Computed values

At the r²SCAN level, an O atom (bonded to 2 In and 2 Zn; 3.84 Å from the defect) (the lower in shift of 2 such) at an O vacancy holding two H (charge +2; as one H on metal and a hydroxyl; the missing O was bonded to 3 In; nearest metals In at 1.9 Å, In at 2.3 Å, In at 2.7 Å, Zn at 3.3 Å and Zn at 3.4 Å) in amorphous In-Zn mixed oxide with a molar In-to-Zn ratio of 1:1 (remark: not checked against measurements; a learned potential made the glass; includes a lasting rearrangement of the glass; without the cell's charged background, about 0.2 eV higher per unit of positive charge; with the core hole its sign may differ) shows an O 1s binding energy shift without final-state effects, relative to the O average in the defect-free film of 0.00 eV and an initial-state chemical shift of the O 1s XPS binding energy from the same atom's defect-free value of 0.55 eV.

At the TASK on r2SCAN geometries level, O-substituted GaP (F-43m, 1.56% O occupancy on the P site, 3.9×10²⁰ cm⁻³) (periodic array of neutral dopants, at the undoped r2SCAN lattice, no spin-orbit coupling) (remark: not checked against measurements) shows a computed doping-induced band gap change between the host-like band edges of 0.058 eV.

At the HSE06 on r2SCAN geometries level, the 108 O atoms in amorphous In-Ga mixed oxide with a molar In-to-Ga ratio of 1:2 (defect-free, quenched sample 5) (remark: such values missed their lab check; a learned potential made the glass) shows a mean absolute C_Q(¹⁷O) (all sites) of 4.57 MHz, a mean absolute value of C_Q (e²qQ/h) for ¹⁷O at the 82 sites bound to 3 metal centres of 5.10 MHz and a mean absolute value of C_Q (e²qQ/h) for ¹⁷O at the 25 sites bound to 4 metal centres of 2.76 MHz.

According to r²SCAN, wurtzite GaN alloyed with Sr and Sn at 4.17% and 4.17% of the cation sites, respectively (stress-free, one quasi-random Ga44Sr2Sn2N48 cell, lowest unconstrained path found for polarization reversal in 48 formula units) (remark: not checked against measurements) has an activation barrier for ferroelectric switching of 98.5 meV per formula unit.